Within r2SCAN on r2SCAN+rVV10 geometries, a surface O atom (bonded to 2 Zn, and to Al of the adsorbate; 1.6 Å below the adsorbate-free surface's top heavy atom) beside reacted AlCl3 (split into AlCl2 (on F and O) and Cl (on Zn)) on fluorinated wurtzite ZnO(101̄0) (F coverage 11.9 nm⁻²) (surface concentration Γ = 0.75 nm⁻²) (remark: the surface is metastable, as it has a lower form; other products may be lower) is found to have a ground-state Bader charge of O of -1.41 e and a Bader charge on O in the core-hole state, including the charge of the hole of -0.85 e.

The band of the Hf-O stretch of OH bonded to Hf (mixed with the torsion of OH bonded to Hf; one mode per cell) at the reacting site before the step O-H* + AlMe3 → O-AlMe2* + CH4 on hydroxylated (1̄11) surface of monoclinic HfO₂ with 2.3 terminal OH/nm² and 2.3 bridging OH/nm² (1.3 nm² surface cell) was studied in GGA-PBEsol (remark: such values missed their lab check in r2SCAN+rVV10), where its ω_harm equals 508 cm^-1.

An In atom (bonded to 5 O; 3.62 Å from the defect) at an O vacancy holding one H (charge +1; as H on metal; the missing O was bonded to 1 In, 1 Ga and 1 Zn; nearest metals Ga at 1.7 Å, Zn at 1.8 Å, In at 2.3 Å, Zn at 3.4 Å and In at 3.5 Å) in amorphous oxide with a metal composition of In:Ga:Zn = 5:1:3 was studied in HSE06 on r2SCAN geometries (remark: such values missed their lab check, which had only other elements; a learned potential made the glass; the sign means little, as η is near 1), where its ¹¹⁵In quadrupole coupling C_Q (eQV_zz/h) equals -343 MHz.

Within r2SCAN meta-GGA, InAu₂Lu₂ (space group No. 127) (remark: not checked against measurements; the lattice has imaginary phonons at 295 K in one or more functionals) is found to have an areal ballistic conductance for transport normal to the (001) plane of 0.647 ×10¹⁵ S/m², an areal ballistic conductance for transport normal to the (100) plane of 0.320 ×10¹⁵ S/m², an areal ballistic conductance for transport normal to the (110) plane of 0.307 ×10¹⁵ S/m², an areal ballistic conductance for transport normal to the (101) plane of 0.623 ×10¹⁵ S/m², an areal ballistic conductance for transport normal to the (111) plane of 0.602 ×10¹⁵ S/m² and an average Sharvin conductance per unit area over all plane orientations of 0.475 ×10¹⁵ S/m².

the reaction MoH2Cp2* → MoH2(cyclo[CCHCHCHCH])(Cp)* + H* on Mo(321) precovered with 10.8 NH per nm² (supercell area of 1.67 nm²) was studied in RPBE//rev-vdW-DF2 (remark: a pose with a barely broken bond is lower; an adsorbed state may be short-lived; the reactant is unbound in this method, so this means little), where its energy barrier for the surface reaction from the adsorbed initial state equals 3.00 eV.

a complex of one oxygen vacancy and 2 fluorine atoms near the interface of SiO₂ on GaN(11̄00) (0.7 angstroms inside the SiO₂ (amorphous) from interface 1) was studied in r2SCAN meta-GGA (remark: one site in one model; shallow levels aren't counted), where its energetically favoured charge state with EF at the top of the GaN valence band equals 1 e and its stable charge state at the CBM of GaN equals 0.00 e.

Within r2SCAN ΔSCF, a W atom (bonded to 1 H at 1.81 Å and 8 W at 2.64 to 3.33 Å; bonded to the added H; in the electrode's outer plane that the polarization points away from) at interstitial H (1.5 Å into the orthorhombic Hf0.5Zr0.5O2 from the electrode's outer plane that the polarization points away from) in a stack of orthorhombic-phase Hf₀.₅Zr₀.₅O₂ layer contacted on both sides by tungsten (001) (remark: atoms' shifts narrowly missed their lab check; one small model of the interface) is found to have a W 4f7/2 BE (vs. EF, calibrated to one measured line) of 30.69 eV and a W 4f core-level shift relative to the mean binding energy inside the defect-free electrode of -0.27 eV.

Within r2SCAN+rVV10, the reaction Mg-O-H* + Zr(NMe2)4 → Mg-O-Zr(NMe2)3* + HNMe2 (next cycle's ligand exchange; following O-H* + MgCp2 → O-Mg(C5H5)* + CpH and then O-Mg(C5H5)* + H2O → O-Mg(OH)* + CpH; the grafted Mg is bonded to two O and one OH of the surface) on α-cristobalite SiO2(101) with 4.9 single silanols per nm² (1.63 nm² cell) (remark: the starting surface has a lower form) is found to have a vacuum-aligned highest occupied eigenvalue of the initial slab of -7.20 eV, a vacuum-referenced LUMO level of the slab prior to the reaction of -1.58 eV, a change in the slab's outward dipole per supercell on going from the initial surface to the saddle point of 0.60 e Å and a Hirshfeld atomic charge q of the O reaction center at the transition state of -0.37 e.

Within binary-encounter-Bethe (BEB) theory on G0W0 levels//ωB97X-D3(BJ), gaseous CoO(OH)2 (name: dihydroxooxocobalt) (remark: not checked against measurements) is found to have a total ionisation cross section σ_ion for 100 eV electrons of 8.93 Å², a total ionisation cross section σ_ion for 200 eV electrons of 8.13 Å², a total ionisation cross section σ_ion for 500 eV electrons of 5.42 Å² and a total ionisation cross section σ_ion for 1000 eV electrons of 3.47 Å².

Within PBEsol on HSE06 geometries, a C–Be defect pair (C_N–Be_B) in hexagonal boron nitride (in the 0 charge state with spin 1, roughly C_2v point symmetry, at the measured lattice) (remark: the ground state is unsure) is found to have a summed spin population Σρ(B) of 0.20 electrons, a summed spin population Σρ(Be) of 0.17 electrons, a summed spin population Σρ(C) of 1.11 electrons and a summed spin population Σρ(N) of 0.52 electrons.

Within r2SCAN meta-GGA, Se on Pt's site at the top of the slip by 1/6[11-2] on (111) in Pt (space group Fm-3m) is found to have a selenium Bader net charge at the nearest site to the fault plane of 0.25 e, a dNN(Se), site closest to fault plane of 2.49 Å, a QTAIM charge of Se at a site remote from the fault of 0.27 e, a shortest bond length of Se in the bulk-like region away from the fault of 2.488 Å and a ΔV_rel at a site remote from the fault plane of 3.7 Å³.

Sc- and P-codoped o-HfO₂ (Pca2₁), Sc at 3.12% and P at 3.12% of the cation sublattice (zero stress, single Hf₃₀ScPO₆₄ SQS cell, homogeneous polarization switching with polar and spacer layers interchanged) was studied in r2SCAN meta-GGA (remark: not checked against measurements; another path to the same state is lower), where its energy barrier for polarization reversal equals 57.2 meV per formula unit.

The reaction Ge-Ge + CH3OH → Ge-OCH3 + H-Ge of one molecule with one Ge-Ge bond in amorphous-phase GeSe (encounter complex, one 2.72 Å Ge–Ge bond taken as typical, attacked Ge bonded to 2 Se and 1 Ge, leaving Ge to 2 Se and 2 Ge angled at 114°, 115°, 127° from the bond) was studied in r2SCAN+rVV10 (remark: a learned potential made the glass), where its atoms-in-molecules (AIM) charge on the Ge undergoing attack equals 0.77 e, its atoms-in-molecules (AIM) net charge of the leaving germanium equals 0.45 e, its Bader charge of the molecule-derived O equals -1.20 e and its Bader charge q(H) of the transferred atom equals 0.60 e.

Within r2SCAN with semicore states, an O atom (bonded to 4 In at 2.13 to 2.30 Å) in In₂O₃ with an amorphous structure (defect-free quenched configuration #6) (remark: such values missed their lab check; a learned potential made the glass) is found to have a ¹⁷O NMR quadrupolar coupling parameter C_Q of 2.69 MHz.

Within r2SCAN meta-GGA, an O atom (bonded to 2 Ga and 1 Zn; 3.74 Å from the defect) at an O vacancy with one H 2.5 Å away (charge -1; as H on metal; the missing O was bonded to 1 Ga and 2 Zn; the metals nearest to the vacant site are Ga at 1.6 Å, Zn at 1.7 Å, Zn at 2.2 Å, Ga at 2.9 Å and Ga at 3.3 Å) in amorphous Ga-Zn oxide (Ga:Zn = 1:1) (remark: not checked against measurements; a learned potential made the glass; metals trap two of the electrons; without the cell's charged background, about 0.2 eV higher per unit of positive charge; with the core hole its sign may differ) is found to have an initial-state chemical shift of the O 1s binding energy from its mean in the defect-free film of -0.30 eV and a ΔEB(O 1s, initial state) with respect to the same site in the defect-free cell of -0.01 eV.

the P-4m2 phase of InAlP₂ with zinc substituted for 3.12% of its indium atoms (3.4×10²⁰ dopants per cm³) (non-SOC calculation, ordered alloy host at its undoped r2SCAN lattice constants, periodic neutral impurity array) was studied in TASK on r2SCAN geometries (remark: not checked against measurements), where its rms hole–impurity matrix element times supercell volume at momentum transfer 0.48 Å⁻¹, 0.17 eV from the band edge equals 130 eV Å³.